DFT results

compound	symmetry	functional	CIELAB lightness L*	redness (a*)	yellowness (b*)	C*
ScHfZr2N	P4/mmm	r²SCAN	72	5	-4	7
Ca3PdSn5	P-62m	r²SCAN	79	0.00	-1	1